Task: estimate the rev-vdW-DF2 result for fluorine interstitial in the subsurface region of θ-CuAl2(001) (Al-terminated) (least strongly bound atom of the F adlayer (9.6 nm⁻², 7 per cell), lowest-energy site at a depth of up to 2.15 Å, other adatoms remaining on the surface) (remark: this method missed its lab check on pure metals; the layer reconstructs the surface, and other reconstructions may be lower; a whole plane shifted sideways, so it may depend on the slab's size; metastable, as a structure with a displaced host atom lies lower).
Answer: energy referenced to fluorine adsorbed on the surface 1.05 eV